{"formula": "ZrTiO4", "sg": "I41md", "case": "(110) surface, 7.1 Å film", "xc": "HSEsol", "ionization potential [eV]": 8.58}
{"formula": "MgZn4S4Te", "sg": "R3m", "case": "(11-20) surface, 5.9 Å film", "xc": "r²SCAN+rVV10+SOC", "ionization potential [eV]": 5.79}